Computed values

With r2SCAN+rVV10, we obtain for the reaction Al-O + NH3 → Al-NH2 + H-O of one molecule with one Al-O bond in glassy Al2O3 (single reaction site picked for a low TS: breaking bond 1.88 Å, first shell of attacked Al 5 O, first shell of leaving O 3 Al, angles to the bond at leaving atom 94° and 131°) (remark: a learned potential made the glass; other bonds change too; the attacked bond doesn't fully break) a zero-point correction to the transition-state energy (relative to the free gas and the empty glass) of 0.02 eV and a zero-point correction to the reaction energy (from the free gas and the empty glass) of 0.12 eV.
With PBEsol on r2SCAN geometries, we obtain for Au migration by the vacancy mechanism in TiN [Fm-3m] (on N's site, paired with a vacancy of N) (remark: the same calculation in r2SCAN missed its lab check) an activation energy of diffusion at a fixed vacancy concentration of 3.44 eV.
Calculations on H3PO4-mediated Al–N bond scission in aqueous [Al(OH)3–NH2]⁻ (cluster model for AlN in alkaline media) (explicit solvation by 3 further H2O, 1 mol dm⁻³ etchant, mechanism in which the metal first coordinates the new ligand) with ωB97M-V/SMD//B3LYP-D4 (remark: this method missed its lab check; includes the metal's uptake of water; the metal may hold too few waters) yield a Gibbs energy of the reactant complex relative to the separated reactants (25 °C) of -91.8 kJ/mol, a Gibbs energy of the first transition state relative to the separated reactants (Al-O forms, 25 °C) of -82.1 kJ/mol, a Gibbs energy of the intermediate relative to the separated reactants (with the bond whole and a new group other than water on the metal, 25 °C) of -114.7 kJ/mol, a Gibbs energy of the second transition state relative to the separated reactants (Al-N breaks, 25 °C) of -92.7 kJ/mol and a Gibbs energy of the product complex relative to the separated reactants (25 °C) of -134.1 kJ/mol.
With r2SCAN+rVV10, we obtain for a fully strained (unrelaxed in-plane) epitaxial Re layer on Mg(0001) a biaxial misfit strain (positive if stretched) (against its own hcp (0001)) of 15.5 %.
Calculations on the ion-pair process e⁻ + ZnCl(OCH2CF3)(g) → ZnCl⁻(g) + OCH2CF3⁺(g, rearranged) + e⁻ with r2SCAN-D4//ωB97X-D3(BJ) (remark: not checked against measurements) yield a thermochemical threshold energy at 0 K of 9.45 eV.
With BEEF-vdW on rev-vdW-DF2 geometries, we obtain for an ordered monolayer of the phosphonic acid C11H26NO3P (R-PO(OH)2 → RPO3H* + ½ H2, R = 11-aminoundecyl) on clean copper (111) surface (Γ = 4.55 molecules nm⁻², 1/cell) (remark: this kind of calculation missed its lab check; such changes were mostly too negative) a change in work function on coating of -0.32 eV.
Calculations on gaseous FeI3 (name: iron triiodide) with binary-encounter-Bethe (BEB) theory on Hartree-Fock orbitals with an ωB97M-V threshold (remark: not checked against measurements; Hartree-Fock's electronic state may differ from DFT's) yield an electron-impact ionization rate coefficient (Maxwellian electrons, kT = 2 eV) of 7.6e-16 m³/s, an electron-impact ionization rate coefficient (Maxwellian electrons, kT = 3 eV) of 5.9e-15 m³/s, an electron-impact ionization rate coefficient (Maxwellian electrons, kT = 5 eV) of 3.5e-14 m³/s and an electron-impact ionization rate coefficient (Maxwellian electrons, kT = 10 eV) of 1.5e-13 m³/s.
With harmonic transition-state theory on r2SCAN+rVV10//rev-vdW-DF2, we obtain for the reaction Mo(C6H6)2* → Mo(cyclo[CCHCHCHCHCH])(C6H6)* + H* on Mo(110) precovered with 11.4 H per nm² (1.75 nm² cell) (remark: the same calculation in rev-vdW-DF2 missed its lab check on clean surfaces' barriers; the barrier may be too high, as the path starts above the reactants' lowest state; may be too fast, as any rise to the separated fragments isn't counted) a log10 of the forward rate constant in s⁻¹ (200 °C) of 5.0, a log10 of the forward rate constant in s⁻¹ (300 °C) of 6.4 and a log10 of the forward rate constant in s⁻¹ (400 °C) of 7.3.